First-principles data

formula; case; theory; remark; result
H2S adsorbed on α-cristobalite SiO2(101) with 4.9 Si-H per nm²; coverage 0.61 per nm², intact; CCSD(T)-corrected RPA+rSE//r²SCAN+rVV10; not checked against measurements; adsorption energy (negative if bound) -0.20 eV
atomic F adsorbed on GaN(10-10), with one OH on each top Ga and one H on each top N; coverage 1.01 per nm²; RPBE-D3//r²SCAN+rVV10; "not checked against measurements; a bond of the surface opens"; "adsorption energy (negative if bound) -1.67 eV; adsorption energy (against half a free F2 molecule) -0.69 eV"